DFT results

1. the gas-phase reaction La(OtBu)3 → La(OtBu)2 + OtBu: r²SCAN-D4//PBE0-D3(BJ) (remark: not checked against measurements) reaction enthalpy for bond cleavage at 298 K 432.1 kJ mol⁻¹
2. Te-doped tetragonal ZrO2 (P42/nmc) with 12.5% of the cation sites substituted, stress-free, one quasi-random Zr28Te4O64 cell: r²SCAN+rVV10 (remark: not checked against measurements) minimum pseudocubic lattice parameter 5.129 angstrom, intermediate pseudo-cubic cell parameter 5.139 angstrom, length of the longest pseudocubic cell edge 5.258 angstrom
3. hexagonal La2O3 (P-3m1), Y on La's site, in its lowest form at each charge: HSEsol (remark: the supercell may bias an open shell's anisotropy; not checked against measurements) ∂E^f/∂ε_biax, (001) plane, tensile ε > 0, q = -1, EF = VBM 16 meV/%, strain sensitivity of the defect formation energy under [100] uniaxial tensile stress, signed minimum over orientations (q = -1, Fermi level at VBM) -5 meV/%, maximum strain derivative of the defect formation energy over orientations, uniaxial tension along [100], charge state -1, Fermi level at the VBM 7 meV/%
4. the reactant complex of the gas-phase abstraction Ir(EtCp)(chd) + OH → Ir(cyclo[C(CHCH3)CHCHCHCH])(chd) + H2O, doublet; chd: 1,3-cyclohexadiene: ωB97X-D3(BJ) molar entropy at 298 K and 1 bar referenced to the isolated reactants -137.9 J/(mol K), Ir–O bond length (additional bond between the reactants) 2.06 angstrom, Mayer bond order of the additional Ir–O bond between the two reactants 0.82, Hirshfeld partial charge summed over the first reactant's atoms 0.28 e, integrated spin density on the atoms of reactant 1 0.90